the (111) TaRu₃ surface (space group Pm3̄m, cubic) (8.9-Å-thick slab) was studied in r2SCAN meta-GGA, where its density of states within about 0.2 eV of the Fermi energy equals 0.976 states/eV per atom.

Within DFT-LDA, the (11-20) surface of ZrTi2 (space group P-6m2) (9.4 Å film) is found to have a density of states within about 0.2 eV of the Fermi energy of 1.623 states/eV per atom.

Within DFT (PBEsol), the (100) Ag₂NiSn surface (space group P4/nmm, tetragonal) (4.2-Å-thick slab) (remark: doubtful) is found to have a density of states within about 0.2 eV of the Fermi energy of 0.634 states/eV per atom.

CaSiGe (space group R3m, rhombohedral) was studied in DFT-LDA, where its density of states within about 0.2 eV of the Fermi energy equals 0.235 states/eV per atom, its mean Fermi velocity ⟨vF⟩ equals 4.275 10⁵ m/s, its GH equals 48.13 GPa, its aggregate Young's modulus Y (VRH) equals 115.6 GPa, its single-crystal elastic constant C11 equals 127.9 GPa and its single-crystal elastic constant C12 equals 36.24 GPa.

W₂Mo (space group C2/m, monoclinic) was studied in DFT-LDA, where its density of states within about 0.2 eV of the Fermi energy equals 0.522 states/eV per atom.

Within revPBE, a slab model of the (001) surface of MgHg₂ (thickness t ≈ 14 Å (ordered-cell indices)) is found to have a density of states within about 0.2 eV of the Fermi energy of 0.384 states/eV per atom.

Within DFT (PBEsol), a slab model of the (001) surface of niobium monohydride (approx. thickness 8 Å, F instead of the outermost H) is found to have a density of states within about 0.2 eV of the Fermi energy of 1.087 states/eV per atom.

Within DFT-LDA, the (111) indium surface (space group Fm3̄m, cubic) (10.7-Å-thick slab) is found to have a density of states within about 0.2 eV of the Fermi energy of 0.393 states/eV per atom.

Within DFT-LDA, the (110) PdAu surface (space group Pm3̄m, cubic) (6.8-Å-thick slab) (remark: doubtful) is found to have a density of states within about 0.2 eV of the Fermi energy of 0.798 states/eV per atom.

The (100) surface of HfZrSi4 (space group Pmma) (3.7 Å film) was studied in DFT (PBE), where its density of states within about 0.2 eV of the Fermi energy equals 0.602 states/eV per atom.

Within DFT-LDA, the (11-20) surface of RuIr (space group R-3m) (6.7 Å film) is found to have a density of states within about 0.2 eV of the Fermi energy of 1.340 states/eV per atom.

Within DFT-LDA, ordered Ta₀.₂₅Nb₀.₇₅ (space group Fm3̄m, cubic) is found to have a density of states within about 0.2 eV of the Fermi energy of 1.468 states/eV per atom and a mean Fermi velocity ⟨vF⟩ of 5.328 10⁵ m/s.

Within revPBE+D3(BJ), a (001) film of NaTl (about 8 Å thick) is found to have a density of states within about 0.2 eV of the Fermi energy of 0.648 states/eV per atom.

Within DFT (PBEsol), the (001) HfTa₂Si₆ surface (space group C222, orthorhombic) (6.6-Å-thick slab) is found to have a density of states within about 0.2 eV of the Fermi energy of 0.902 states/eV per atom.

the (110) beta-CoGa surface (12.2-Å-thick slab) was studied in DFT (PBE), where its density of states within about 0.2 eV of the Fermi energy equals 0.599 states/eV per atom.

Within revPBE, the (100) surface of SrSnP (space group P4/nmm) (10.8 Å film) is found to have a density of states within about 0.2 eV of the Fermi energy of 0.354 states/eV per atom.

body-centered cubic tantalum was studied in DFT (PBE), where its density of states within about 0.2 eV of the Fermi energy equals 1.351 states/eV per atom and its mean Fermi velocity ⟨vF⟩ equals 5.873 10⁵ m/s.

Within DFT (PBE), the (110) vanadium nitride surface (space group F4̄3m, cubic) (7.7-Å-thick slab) is found to have a density of states within about 0.2 eV of the Fermi energy of 0.905 states/eV per atom.

Within r²SCAN+SOC, the (110) gold surface (space group Fm3̄m, cubic) (4.3-Å-thick slab) is found to have a density of states within about 0.2 eV of the Fermi energy of 0.327 states/eV per atom.

Within DFT (PBEsol), the (001) rock-salt yttrium monoselenide surface (17.1-Å-thick slab) is found to have a density of states within about 0.2 eV of the Fermi energy of 0.459 states/eV per atom.

Within PBE+D3(BJ), a sheet of VS2 (space group P-3m1) (1 layer) is found to have a density of states within about 0.2 eV of the Fermi energy of 0.778 states/eV per atom.

Within DFT (PBEsol), the (110) ordered Hf₀.₅Ti₀.₅N surface (space group P4/mmm, tetragonal) (4.4-Å-thick slab) is found to have a density of states within about 0.2 eV of the Fermi energy of 0.515 states/eV per atom.

Within DFT (PBE), the (001) surface of NiO (space group Fm-3m) (12.6 Å film) (remark: not the ground state) is found to have a density of states within about 0.2 eV of the Fermi energy of 0.756 states/eV per atom, a spin polarization P close to the Fermi level of -8.78 % and a max. atomic spin moment ms of 1.373 μ_B.

the (010) MoMn surface (space group Cmmm, orthorhombic) (8.5-Å-thick slab) was studied in WC (remark: doubtful), where its density of states within about 0.2 eV of the Fermi energy equals 1.106 states/eV per atom, its spin polarization P close to the Fermi level equals 22.52 % and its max. atomic spin moment ms equals 2.433 μ_B.